| Formula | System | Method | Remark | Surface coverage that minimizes the energy per molecule (out of 3.17, 3.97 and 4.54) [molecules/nm²] |
|---|---|---|---|---|
| bare Ru(0001) | ordered monolayer of the thiol C6H6S (R-SH → RS* + ½ H2, R = phenyl) | BEEF-vdW on rev-vdW-DF2 geometries | this kind of calculation missed its lab check | 3.97 |